First-principles data

G0W0+BSE predicts that LiYS2 (I-42d) has a binding energy of the lowest direct exciton of 0.595 eV, an energy of the lowest bright exciton of 4.336 eV and a refractive index at 589 nm with excitons of 2.114. optB88-vdW gives Si3C2Sn (Cm) a density of states within about 0.4 eV of the Fermi level of 0.090 states/eV per atom.